DFT results

Ba2UAu2S5 (C2/m, no. 12) by PET-OMat-S+D3(BJ) (machine-learned potential) -> isotropic shear modulus μ (Hill approximation) 20.27 GPa, polycrystalline Young's modulus (Hill) 54.13 GPa, ν_H 0.335, longitudinal wave velocity of the polycrystalline aggregate 3.362 km s⁻¹, shear sound speed (polycrystalline) 1.674 km s⁻¹, θ_D^el 192.6 K
ScPd2Sb (Immm, no. 71) by HSE06 -> cell volume per atom 17.6 Å³/atom
V5Ga2C3 (R-3m, no. 166) by PET-OMat-S (machine-learned potential) -> formation energy -0.55 eV/atom
Ti2V3Cu (R-3m, no. 166) by SevenNet-0 (machine-learned potential) -> cell volume per atom 14.5 Å³/atom
M-Nb2O5, -2% uniaxial strain along [110] by HSE06 -> unit cell dimension a 20.22 Å, lattice constant c 3.807 Å, mass density 4.540 g cm⁻³, mean distance to the closest neighbouring atom 1.843 Å, shortest O–X distance (X in the first shell) 1.749 Å, d_max from O to its first coordination shell 2.014 Å [expt.: unstrained Nb2O5 (M, I4/mmm): a = 20.44, c = 3.832 Å (X-ray powder diffraction), density 4.4 g/cm³ (X-ray density)]
FeCo4Ni2Pd (Pm, no. 6) by MGGAC -> magnetic moment 1.53 μB/atom
W3S2Se2Te2 (P3m1) by HSE12s (remark: doubtful: the gap is so narrow that the bands may be crossed or inverted) -> calculated E_g^dir 0.175 eV
CsTaSb2O8 (C2/m, no. 12), on the lattice of CsTaAs2O8 by TASK -> onset of the high-absorption region (α ≥ 10/μm) 4.447 eV, spectral reflectance at 589 nm 8.137 %, n(589 nm) 1.798, imaginary refractive index (589 nm) 0.000, n(193 nm) 1.915, imaginary refractive index (193 nm) 0.751
Ta3SiC (Cmcm, no. 63) by MACE-MPA-0 (machine-learned potential) -> lowest zone-centre optic mode frequency (negative when imaginary) 79.87 1/cm
CaMgCo2Si2 (P-3m1) by mBEEF -> near-Fermi-level density of states (DOS, window half-width ≈ 0.2 eV) 0.397 states/eV per atom, spin polarisation near the Fermi level 2.44 %, max. atomic spin moment m_s 0.687 μB
Sn2Ge13Si (P3m1) by r²SCAN -> unit cell dimension a 4.074 Å, lattice constant c 26.81 Å, mass density 5.212 g cm⁻³, mean distance to the closest neighbouring atom 2.472 Å, shortest Si–X distance (X in the first shell) 2.428 Å, d_max from Si to its first coordination shell 2.469 Å
WHfS4 (P-6m2, no. 187), on the lattice of WMoS4 by rev-vdW-DF2 -> bulk modulus 73 GPa
Ti2RuRhCo2Al2 (P-4m2, no. 115) by PBEsol+SOC -> magnetic moment 0.03 μB/atom
PdPt2AgO6 (Cmmm), +1.6% biaxial strain in the (001) plane by PBEsol -> near-Fermi-level density of states (DOS, window half-width ≈ 0.2 eV) 0.381 states/eV per atom, elastic strain energy 5.886 meV/atom, half-trace of the in-plane stress tensor (compression negative) 5.265 GPa
Pd3Te8 (R-3, no. 148), +0.8% uniaxial strain along [0001] by rSCAN -> near-Fermi-level density of states (DOS, window half-width ≈ 0.4 eV) 0.513 states/eV per atom
NbMo2C2 (R-3m, no. 166) by SevenNet-l3i5 (machine-learned potential) -> cell volume per atom 12.2 Å³/atom